ZnAg2Ti in I4/mmm, no. 139 was studied in WC (remark: doubtful: it includes the strain energy of another functional's geometry), where its formation energy equals -0.04 eV atom⁻¹.
TaNbCSn in P-3m1, no. 164 was studied in PBEsol, where its formation energy equals -0.49 eV atom⁻¹.
Within SOGGA, CaS3 in Aea2, no. 41 is found to have a formation energy of -1.01 eV atom⁻¹.
TaLaSr2O6 in R-3, no. 148 was studied in rev-vdW-DF2 (remark: doubtful: it includes the strain energy of another functional's geometry), where its formation energy equals -3.32 eV atom⁻¹.